Calculated properties

1. Zn₂SnSiAs₄ [I-42m], +0.8% biaxial strain in the (001) plane: HISS volume per atom 23.2 A^3/atom
2. InFeVBr₆ [P312]: DFT-PBEsol (remark: not the ground state) C13 11.19 GPa, C33 14.10 GPa, C44 8.66 GPa, maximum site-projected spin moment 3.529 μB, VRH Poisson's ratio 0.284, vL (polycrystal) 2.513 km s⁻¹
3. TaTiMoS6 [P3m1]: r²SCAN+rVV10 volume per atom 18.9 A^3/atom
4. PbHg₂MgTeS₃ [P1]: PET-MAD-S 1.6 (machine-learned potential) bulk modulus K 32 GPa